HSE06 gives Ag₂SnSSe₂ in Cmc2₁ ([010]–[100] shear strain: +3.38%) an avg. NN distance r_NN of 2.526 angstrom, a shortest Ag–X distance (X in the first shell) of 2.603 angstrom and a longest Ag–X distance (X = first-shell neighbor) of 2.718 angstrom.